BaCl8Tl2U (Pmmm) by r2SCAN+rVV10 shifted to the HSE06 gap => calculated onset energy in excess of the band gap E_g 0.11 eV, photon energy hν at the 10 per micron onset of direct absorption 5.22 eV, direct optical absorption coefficient α at λ = 589 nm 0.00 per μm, photovoltaic efficiency limit of a 0.5 μm film from direct optical transitions 5.2 %